First-principles data

BaTb₂S₄ (space group Pnma) by r2SCAN+rVV10 → electron effective mass 0.51 m_e
PbTa₄O₁₁ (space group R32) by r²SCAN → electron effective mass 2.20 m_e
K₃MnCl₆ (space group P2₁/c) by r2SCAN+U+rVV10 → electron effective mass 14.00 m_e
KYPuCl₆ (space group P3̄1c) by r2SCAN+rVV10 → electron effective mass 3.30 m_e
C₃₅H₃₀BrFN₄O₄ (space group P1) by r2SCAN+rVV10 → electron effective mass 6.10 m_e
RbZnNiCl₆ (space group C2) by r2SCAN+U+rVV10 → electron effective mass 4.80 m_e
RhNbO4 (space group I41md) by r²SCAN → electron effective mass 2.70 m_e
C₆ON₂S₄F (space group Cmc2₁) by HSE06 → electron effective mass 0.83 m_e
Rb₂TcI₅Br (space group I4mm) by r2SCAN+rVV10 → electron effective mass 1.40 m_e
FrRb₅Zn₂O₅ (space group Cm) by r²SCAN → electron effective mass 0.38 m_e
Rb₂B₂S₇ (space group C2/c) by r2SCAN+rVV10 → electron effective mass 1.10 m_e
K2Al2O(PO4)2 (space group P-1) by r²SCAN → electron effective mass 0.52 m_e
Ba3Ho2WO9 (space group P-3m1) by r²SCAN → electron effective mass 1.10 m_e
ordered KBr₀.₅Cl₀.₅ (space group R3̄m) by r2SCAN+rVV10 → electron effective mass 0.42 m_e
BaCaMgAsP (space group Cmc2₁) by r2SCAN+rVV10 → electron effective mass 0.38 m_e
cesium hexabromoselenate(IV) (space group Fm3̄m) by r2SCAN+rVV10 → electron effective mass 0.42 m_e